Simulation summary

With rSCAN, we obtain for the Cu3Sn(0001) surface (P6_3/mmc) (thickness t = 8.5 Å) (remark: doubtful) a work function Φ of 4.65 eV.